Simulation summary

Task: estimate the DFT (LDA) result for CsSc3Au2Te6 (C2/m) (-1.5% uniaxial strain along [010]).
Answer: strain energy Es 1.097 meV atom⁻¹ and σ (uniaxial, tension positive) -0.733 GPa

Q: What does MACE-MPA-0 (machine-learned potential) give for monoclinic Cr2CuAgSe4 (Cm) ((001) plane strained biaxially by +2%)?
A: The strain energy Es is 5.242 meV atom⁻¹ and the mean in-plane stress (negative in compression) is 2.014 GPa.

Q: What does PET-OMAD-S (machine-learned potential) give for ZrTiO4 (Cm) (+1.6% uniaxial strain along [010])?
A: The strain energy Es is 1.832 meV atom⁻¹ and the σ (uniaxial, tension positive) is 2.807 GPa.

Task: estimate the PBE+D4 result for rock-salt LiCl (Fm-3m) (+2% biaxial strain in the (001) plane, other dimensions held).
Answer: strain energy Es 3.197 meV atom⁻¹ and mean in-plane stress (negative in compression) 1.466 GPa